{"formula": "orthorhombic CsPbBr3", "case": "-2.4% uniaxial strain along [010]", "xc": "HSE06 hybrid DFT", "strong-absorption edge at α = 10 × 10⁴ cm⁻¹ [eV]": 4.649, "optical reflectivity at a wavelength of 589 nm [%]": 11.53, "real refractive index (589 nm)": 2.029, "extinction coefficient at 589 nm": 0.000, "real refractive index (193 nm)": 1.814, "extinction coefficient at 193 nm": 1.514}
{"formula": "Mg2As2O7", "sg": "P-1", "xc": "DSH", "calculated band gap [eV]": 7.08}
{"formula": "aluminum titanium oxide (Al2Ti2O7)", "sg": "C2/m", "xc": "HSE06 hybrid DFT", "calculated band gap [eV]": 4.69}
{"formula": "titanium platinum sulfide (Ti2PtS6)", "sg": "P-3m1", "case": "on the lattice of Hf2PtS6", "xc": "rev-vdW-DF2", "remark": "doubtful: a control may not isolate what it is meant to, or may not be quite as described", "Hill shear modulus [GPa]": 21.93, "VRH-averaged elastic modulus E [GPa]": 50.29, "elastic tensor component C11 [GPa]": 117.1, "elastic tensor component C12 [GPa]": 20.89, "elastic tensor component C13 [GPa]": 3.79, "elastic tensor component C33 [GPa]": 15.04}